NbPd<sub>4</sub> [No. 87], neutral palladium vacancy (V<sub>Pd</sub>), 40-atom cell by HSE06 -> DOS near E<sub>F</sub> (about ±0.4 eV) 0.520 states/eV per atom
KTiF<sub>2</sub>Cl<sub>2</sub> [No. 123], strontium at the potassium position (Sr<sub>K</sub>), 1 in 4 by vdW-DF-C09 -> DOS near E<sub>F</sub> (about ±0.4 eV) 0.386 states/eV per atom, spin polarisation in the vicinity of the Fermi level 98.98 %, total magnetic moment per cell 4.998 Bohr magnetons, maximum local spin moment 1.132 Bohr magnetons
Li<sub>2</sub>UN<sub>2</sub> [No. 164], neutral uranium vacancy (V<sub>U</sub>), 30-atom cell by PBEsol -> DOS near E<sub>F</sub> (about ±0.4 eV) 0.654 states/eV per atom, spin polarisation in the vicinity of the Fermi level 48.77 %, total magnetic moment per cell 5.893 Bohr magnetons, maximum local spin moment 1.360 Bohr magnetons
HfRh<sub>4</sub>NiZn<sub>2</sub> [No. 123] by r2SCAN -> DOS near E<sub>F</sub> (about ±0.4 eV) 0.435 states/eV per atom, spin polarisation in the vicinity of the Fermi level -29.78 %, maximum local spin moment 1.156 Bohr magnetons
IrIn3 [Cmcm], Hg substituting for In (3-fold site), 1 in 18 by TASK -> DOS near E<sub>F</sub> (about ±0.4 eV) 0.349 states/eV per atom
Zr3InC [Pm-3m] by TM -> DOS near E<sub>F</sub> (about ±0.4 eV) 0.540 states/eV per atom
Fe<sub>7</sub>InN<sub>2</sub> [No. 225], gallium at the indium position (Ga<sub>In</sub>), 1 in 4 by SOGGA -> DOS near E<sub>F</sub> (about ±0.4 eV) 1.082 states/eV per atom, spin polarisation in the vicinity of the Fermi level -48.54 %, total magnetic moment per cell 60.48 Bohr magnetons, maximum local spin moment 2.991 Bohr magnetons
Ti<sub>10</sub>ZnSb<sub>5</sub> [No. 5] by HSE06 (remark: doubtful: the average over energy may be far from the value at the Fermi level itself, and can even change the other way) -> DOS near E<sub>F</sub> (about ±0.4 eV) 0.575 states/eV per atom
Ca<sub>2</sub>Pd<sub>3</sub>Si [No. 166], neutral calcium-on-palladium antisite (Ca<sub>Pd</sub>), 24-atom cell by PBEsol -> DOS near E<sub>F</sub> (about ±0.4 eV) 0.419 states/eV per atom
Zr<sub>2</sub>Ta<sub>2</sub>MoC<sub>5</sub> [No. 8], tin at the tantalum position (Sn<sub>Ta</sub>) (site 1 of 2), 1 in 6 by mBEEF -> DOS near E<sub>F</sub> (about ±0.4 eV) 0.312 states/eV per atom
W3Mo13 [Amm2], neutral Mo-on-W antisite (next to 7 Mo and 1 W), 32-atom cell by TM -> DOS near E<sub>F</sub> (about ±0.4 eV) 0.640 states/eV per atom
Y<sub>2</sub>FePt<sub>3</sub>Ge<sub>4</sub> [No. 115] by HSE12s -> DOS near E<sub>F</sub> (about ±0.4 eV) 0.344 states/eV per atom
WNbS<sub>4</sub> [No. 187], neutral niobium vacancy (V<sub>Nb</sub>), 24-atom cell by rev-vdW-DF2 -> DOS near E<sub>F</sub> (about ±0.4 eV) 0.279 states/eV per atom
Hf<sub>5</sub>CuPb<sub>3</sub> [No. 193], tantalum at the hafnium position (Ta<sub>Hf</sub>) (8-fold site), 5% Ta by r2SCAN -> DOS near E<sub>F</sub> (about ±0.4 eV) 0.668 states/eV per atom
Pt<sub>2</sub>CuAl [No. 123], manganese at the copper position (Mn<sub>Cu</sub>), 25% Mn by TM -> DOS near E<sub>F</sub> (about ±0.4 eV) 0.257 states/eV per atom, spin polarisation in the vicinity of the Fermi level -18.81 %, total magnetic moment per cell 4.184 Bohr magnetons, maximum local spin moment 3.634 Bohr magnetons
Pt<sub>5</sub>S<sub>4</sub>Se<sub>3</sub>Te<sub>3</sub> [No. 156] by r2SCAN -> DOS near E<sub>F</sub> (about ±0.4 eV) 0.240 states/eV per atom
Ti7TaC4 [R3m], neutral Ti vacancy (site 3 of 3), 24-atom cell by HSEsol -> DOS near E<sub>F</sub> (about ±0.4 eV) 0.376 states/eV per atom
eta-Fe<sub>5</sub>Si<sub>3</sub>, lithium at the iron position (Li<sub>Fe</sub>) (8-fold site), 3.33% Li by PBEsol -> DOS near E<sub>F</sub> (about ±0.4 eV) 0.896 states/eV per atom, spin polarisation in the vicinity of the Fermi level -28.43 %, total magnetic moment per cell 39.77 Bohr magnetons, maximum local spin moment 1.719 Bohr magnetons
Zr5C4N [Immm] by optB86b-vdW -> DOS near E<sub>F</sub> (about ±0.4 eV) 0.179 states/eV per atom
Hf<sub>4</sub>SnC<sub>2</sub>Bi [No. 187], neutral bismuth-on-tin antisite (Bi<sub>Sn</sub>), 32-atom cell by HISS -> DOS near E<sub>F</sub> (about ±0.4 eV) 0.329 states/eV per atom
GaAl<sub>3</sub>N<sub>3</sub>Sb, neutral antimony vacancy (V<sub>Sb</sub>) in a sheet, 32-atom cell by HISS (remark: doubtful) -> DOS near E<sub>F</sub> (about ±0.4 eV) 0.109 states/eV per atom
CaMgSc<sub>2</sub>Zn<sub>4</sub> [No. 166], neutral calcium vacancy (V<sub>Ca</sub>), 32-atom cell by HSE12s -> DOS near E<sub>F</sub> (about ±0.4 eV) 0.472 states/eV per atom
RuPt<sub>2</sub>Al<sub>4</sub> [No. 166], cobalt at the platinum position (Co<sub>Pt</sub>), 1 in 8 by r2SCAN -> DOS near E<sub>F</sub> (about ±0.4 eV) 0.361 states/eV per atom
Ti<sub>2</sub>VAu [No. 40] by PBEsol -> DOS near E<sub>F</sub> (about ±0.4 eV) 0.958 states/eV per atom
Co<sub>4</sub>CuAl<sub>5</sub> [No. 12] by MS1 -> DOS near E<sub>F</sub> (about ±0.4 eV) 0.507 states/eV per atom
CrPt<sub>5</sub>P [No. 123], neutral platinum vacancy (V<sub>Pt</sub>) (11-fold site), 28-atom cell by r2SCAN -> DOS near E<sub>F</sub> (about ±0.4 eV) 0.640 states/eV per atom, spin polarisation in the vicinity of the Fermi level 61.34 %, total magnetic moment per cell 13.77 Bohr magnetons, maximum local spin moment 3.458 Bohr magnetons
Sc<sub>3</sub>AsSeS [No. 44] by AM05 -> DOS near E<sub>F</sub> (about ±0.4 eV) 0.471 states/eV per atom
Ti<sub>3</sub>PtC<sub>2</sub> [No. 194], neutral carbon vacancy (V<sub>C</sub>), 48-atom cell by PBEsol -> DOS near E<sub>F</sub> (about ±0.4 eV) 0.570 states/eV per atom
NbFe [No. 221] by HISS -> DOS near E<sub>F</sub> (about ±0.4 eV) 0.490 states/eV per atom, spin polarisation in the vicinity of the Fermi level 36.03 %, maximum local spin moment 2.784 Bohr magnetons
Nb<sub>6</sub>Al<sub>7</sub> [No. 166], mercury at the aluminum position (Hg<sub>Al</sub>) (6-fold site), 1 in 28 by r2SCAN -> DOS near E<sub>F</sub> (about ±0.4 eV) 0.551 states/eV per atom
LaCoIn<sub>5</sub> [No. 123], neutral indium-on-cobalt antisite (In<sub>Co</sub>), 28-atom cell by r2SCAN -> DOS near E<sub>F</sub> (about ±0.4 eV) 0.449 states/eV per atom
SrAuSi [No. 156] by vdW-DF3-opt1 -> DOS near E<sub>F</sub> (about ±0.4 eV) 0.561 states/eV per atom